- SnPtS₂Se₂ (space group P2/m, no. 10), two-dimensional (2D) nanosheet, 3 ML: r²SCAN+rVV10 (remark: doubtful) harmonic mean of the directional hole effective masses 0.952 m_0
- yttrium aluminum nitride (YAl₄N₅) (space group Immm, no. 71): PBE harmonic mean of the directional hole effective masses 0.443 m_0
- ordered SnS₁.₅Se₀.₅ (space group Cm, no. 8), two-dimensional (2D) nanosheet, 1 monolayer: GLLB-SC harmonic mean of the directional hole effective masses 0.516 m_0
- Si₂Sb₃AsO₁₄ (space group P3, no. 143): r2SCAN (remark: doubtful) harmonic mean of the directional hole effective masses 3.954 m_0
- In₄Al₃GaS₃Se₅ (space group Pm, no. 6): PBE+D3(BJ) harmonic mean of the directional hole effective masses 0.313 m_0, enthalpy of mixing ΔH_mix from the Pm end members In₄Ga₄S₃Se₅ and In₄Al₄S₃Se₅ -12.97 meV/atom
- W2MoO9 (space group P-3m1): PBEsol (remark: doubtful: the gap is so narrow that the bands may be inverted) harmonic mean of the directional hole effective masses 1.682 m_0
- Mg₂SnSiN₄ (space group I4̄, no. 82): LDA harmonic mean of the directional hole effective masses 1.042 m_0
- Mg2HgZn3O6 (space group C2): mBJ (remark: doubtful) harmonic mean of the directional hole effective masses 1.396 m_0
- ordered MoS₁.₅Se₀.₅ (space group Cm, no. 8): rev-vdW-DF2 harmonic mean of the directional hole effective masses 0.818 m_0
- MgCd2Zn3Se6 (space group P31m): PBE+D3(BJ)+U harmonic mean of the directional hole effective masses 0.328 m_0, enthalpy of mixing ΔH_mix from the P3m1 end members MgZnSe₂ and CdZnSe₂ -0.814 meV/atom
- BiSbI6 (space group P312): PBE+D3(BJ) harmonic mean of the directional hole effective masses 0.915 m_0, arithmetic mean of the Voigt and Reuss shear moduli 6.21 GPa, Hill-averaged Young's modulus 15.73 GPa, stiffness matrix element C11 25.96 GPa, stiffness matrix element C12 8.06 GPa
- In₂TaSbO₈ (space group Cm, no. 8): PBEsol (remark: doubtful) harmonic mean of the directional hole effective masses 1.425 m_0
- palladium platinum sulfide (PdPt₃S₄) (space group Fmmm, no. 69): r2SCAN harmonic mean of the directional hole effective masses 0.484 m_0, arithmetic mean of the Voigt and Reuss shear moduli 31.89 GPa, Hill-averaged Young's modulus 88.69 GPa, enthalpy of mixing ΔH_mix from the P42/mmc end members PtS and PdS -0.964 meV/atom, Poisson's ratio (Hill) 0.391, speed of sound (longitudinal, polycrystalline) 4.420 km/s
- 2H-WTe₂, two-dimensional (2D) nanosheet, 2 ML: LDA (VWN) harmonic mean of the directional hole effective masses 0.423 m_0
- Cu₃TaSeS₃ (space group R3m, no. 160): r2SCAN harmonic mean of the directional hole effective masses 0.752 m_0, ω_max(Γ) of the simulation cell 416.0 cm⁻¹, enthalpy of mixing ΔH_mix from the P4̄3m end members Cu₃TaSe₄ and Cu₃TaS₄ -2.693 meV/atom
- sodium tantalum niobium oxide (Na₂TaNbO₆) (space group R3, no. 146): PBE (remark: doubtful) harmonic mean of the directional hole effective masses 4.683 m_0
- scandium aluminum nitride (Sc₂AlN₃) (space group C2/m, no. 12): PBE harmonic mean of the directional hole effective masses 0.418 m_0, arithmetic mean of the Voigt and Reuss shear moduli 146.2 GPa, Hill-averaged Young's modulus 355.2 GPa, Poisson's ratio (Hill) 0.214, speed of sound (longitudinal, polycrystalline) 9.845 km/s
- MgZnHf2O6 (space group R3): PBE (remark: doubtful) harmonic mean of the directional hole effective masses 1.477 m_0
- Cs₃RbLi₂In₂Cl₁₂ (space group R3m, no. 160): PBEsol harmonic mean of the directional hole effective masses 1.552 m_0, enthalpy of mixing ΔH_mix from the R3̄m end members Cs₂LiInCl₆ and Rb₂LiInCl₆ 0.510 meV/atom
- CdTeMoO₆ (space group P4̄2₁m, no. 113), two-dimensional (2D) nanosheet, 1 monolayer: SCAN harmonic mean of the directional hole effective masses 3.714 m_0
- magnesium cobalt sulfide (MgCo₂S₄) (space group Fd3̄m, no. 227): PBEsol harmonic mean of the directional hole effective masses 1.561 m_0
- tin silicide (SnSi₁₁) (space group C2, no. 5): r2SCAN harmonic mean of the directional hole effective masses 0.210 m_0
- Li₃PSe₄ (space group I4̄2m, no. 121): PBE+D4 harmonic mean of the directional hole effective masses 0.912 m_0
- BiSb₃Se₂Te₂S₂ (space group Cm, no. 8): PBE+D3(BJ) (remark: doubtful: the gap is so narrow that the bands may be inverted) harmonic mean of the directional hole effective masses 0.205 m_0